Calculated properties

InI (Cmcm) / PBEsol, of the electrons alone, at long wavelengths / real part of the refractive index 3.343 / birefringence δ 0.348
Lu₂O₉Zr₃ (P1̄, no. 2) / r2SCAN, of the electrons alone, at long wavelengths / real part of the refractive index 2.135 / birefringence δ 0.029
NaPSn (R3m, no. 160) / r2SCAN, of the electrons alone, at long wavelengths / real part of the refractive index 3.000 / birefringence δ 0.707
AsRuTe (P2₁/c, no. 14) / r2SCAN, of the electrons alone, at long wavelengths / real part of the refractive index 4.250 / birefringence δ 0.437
In₃P₃S₄Sn₄ (P1, no. 1) / r2SCAN, of the electrons alone, at long wavelengths / real part of the refractive index 3.439 / birefringence δ 0.136
langasite-type Ba₃Ga₃O₁₄Si₂Ta / r2SCAN, of the electrons alone, at long wavelengths / real part of the refractive index 1.820 / birefringence δ 0.044
Bi2CdS4 (Fd-3m) / PBEsol, of the electrons alone, at long wavelengths / real part of the refractive index 3.193 / birefringence δ 0.000
AuCuS (Cmme, no. 67) / r2SCAN, of the electrons alone / real part of the refractive index 2.635 / birefringence δ 0.192
PbBiO2Br (P4/mmm) / r2SCAN, of the electrons alone, at long wavelengths / real part of the refractive index 2.393 / birefringence δ 0.153
FeP₄ (C2/c, no. 15) / r2SCAN, of the electrons alone / real part of the refractive index 4.009 / birefringence δ 0.349
LiBF4 (I-4) / r2SCAN, of the electrons alone, at long wavelengths / real part of the refractive index 1.245 / birefringence δ 0.001
CdF₃Na (Cmcm, no. 63) / r2SCAN, of the electrons alone, at long wavelengths / real part of the refractive index 1.498 / birefringence δ 0.044
Cu₃Na₃O₂Te (R3̄m, no. 166) / r2SCAN, of the electrons alone, at long wavelengths / real part of the refractive index 2.751 / birefringence δ 0.940
AgCuS₂Tl₂ (P2₁/c, no. 14) / r2SCAN, of the electrons alone, at long wavelengths / real part of the refractive index 3.044 / birefringence δ 0.082
Na₃O₄P (Pmn2₁, no. 31) / r2SCAN, of the electrons alone, at long wavelengths / real part of the refractive index 1.473 / birefringence δ 0.004 [measured: Na3O4P (P-421c): refractive index 1.499 (at 589 nm, middle principal value)]
B₂CaHfO₆ (R3̄, no. 148) / r2SCAN, of the electrons alone, at long wavelengths / real part of the refractive index 1.789 / birefringence δ 0.124
BLuO₃ (Cmcm, no. 63) / r2SCAN, of the electrons alone, at long wavelengths / real part of the refractive index 1.793 / birefringence δ 0.064
F₆TiTl₂ (P3̄m1, no. 164) / r2SCAN, of the electrons alone, at long wavelengths / real part of the refractive index 1.764 / birefringence δ 0.051
F₂Mg (I4/m, no. 87) / r2SCAN, of the electrons alone, at long wavelengths / real part of the refractive index 1.324 / birefringence δ 0.025 [measured: F2Mg (P42/mnm): refractive index 1.38 (approximate), size of the birefringence 0.012 (single crystal, at 589.3 nm)]
MoO₁₂Rb₆W₂ (Fddd, no. 70) / r2SCAN, of the electrons alone, at long wavelengths / real part of the refractive index 1.560 / birefringence δ 0.017
LiO₄Tc (Fd3̄m, no. 227) / r2SCAN, of the electrons alone, at long wavelengths / real part of the refractive index 1.696 / birefringence δ 0.000
CaP₂Se₆Sn (Pc, no. 7) / r2SCAN, of the electrons alone, at long wavelengths / real part of the refractive index 2.755 / birefringence δ 0.034
kesterite Ag₂GeS₄Zn / r2SCAN, of the electrons alone, at long wavelengths / real part of the refractive index 2.545 / birefringence δ 0.054
Al₂NO₃Sc (R3m, no. 160) / r2SCAN, of the electrons alone, at long wavelengths / real part of the refractive index 1.973 / birefringence δ 0.046
Pb4B5P5O24 (C2) / r2SCAN, of the electrons alone, at long wavelengths / real part of the refractive index 1.749 / birefringence δ 0.013
PbBr2O4 (Fddd) / r2SCAN, of the electrons alone, at long wavelengths / real part of the refractive index 2.188 / birefringence δ 0.412
As₂PtSi₂ (Pmmn, no. 59) / r2SCAN, of the electrons alone, at long wavelengths / real part of the refractive index 3.606 / birefringence δ 0.575
Cu₂P₂SSe (P2₁, no. 4) / r2SCAN, of the electrons alone / real part of the refractive index 3.705 / birefringence δ 0.167
GeO₄Ti (P2/c, no. 13) / PBEsol, of the electrons alone / real part of the refractive index 2.471 / birefringence δ 0.131
Li₃Na₅Nb₈O₂₄ (R3, no. 146) / r2SCAN, of the electrons alone, at long wavelengths / real part of the refractive index 2.182
Bi₂O₂S (Pnnm, no. 58) / r2SCAN, of the electrons alone, at long wavelengths / real part of the refractive index 3.038 / birefringence δ 0.279
LiTiPdIn (F-43m) / r2SCAN, of the electrons alone, at long wavelengths / real part of the refractive index 4.870 / birefringence δ 0.000